DFT results

Calculations on SnGeSi4N8 in I-4 with PET-OMat-S (machine-learned potential) (remark: without LO-TO splitting) yield a maximum zone-center phonon frequency (no LO-TO splitting) of 934 cm-1.
With PET-OMat-S (machine-learned potential), we obtain for monoclinic InAl2NSb2 in Cm (remark: without LO-TO splitting) a maximum zone-center phonon frequency (no LO-TO splitting) of 786 cm-1.
With PET-OMat-S (machine-learned potential), we obtain for rhombohedral Y2CoMoO6 in R-3 (remark: not the ground state; doubtful: it relaxed to a cell whose proportions differ from the given one's by over 8%; without LO-TO splitting) a maximum zone-center phonon frequency (no LO-TO splitting) of 640 cm-1.
Calculations on hexagonal BiTiO3 in P63/mmc with SevenNet-0 (machine-learned potential) (remark: without LO-TO splitting) yield a maximum zone-center phonon frequency (no LO-TO splitting) of 493 cm-1.
With PET-OMat-S (machine-learned potential), we obtain for tetragonal PbHg4Te5 in I-4m2 (remark: without LO-TO splitting) a maximum zone-center phonon frequency (no LO-TO splitting) of 121 cm-1.
Calculations on rhombohedral CuN2 in R-3m (with the lattice vectors of CuO2) with DFT (LDA) (remark: without LO-TO splitting) yield a maximum zone-center phonon frequency (no LO-TO splitting) of 578 cm-1.
Calculations on orthorhombic VRh in Pmma with PET-OMAD-S (machine-learned potential) (remark: without LO-TO splitting) yield a maximum zone-center phonon frequency (no LO-TO splitting) of 262 cm-1.
With MACE-MPA-0 (machine-learned potential), we obtain for orthorhombic Re3Fe3Ga2 in Pmmm (remark: without LO-TO splitting) a maximum zone-center phonon frequency (no LO-TO splitting) of 222 cm-1.
Calculations on Rb3MnCl5 in I4/mcm with HISS (remark: without LO-TO splitting) yield a maximum zone-center phonon frequency (no LO-TO splitting) of 316 cm-1.
Calculations on tetragonal MgHgPb2P4 in I-4 with DFT-PBEsol (remark: without LO-TO splitting) yield a maximum zone-center phonon frequency (no LO-TO splitting) of 354 cm-1.
Calculations on orthorhombic La2CoN3 in Immm with MACE-MPA-0 (machine-learned potential) (remark: without LO-TO splitting) yield a maximum zone-center phonon frequency (no LO-TO splitting) of 455 cm-1.
With HSE12s, we obtain for tetragonal TaPd in P4/mmm (remark: without LO-TO splitting) a maximum zone-center phonon frequency (no LO-TO splitting) of 179 cm-1.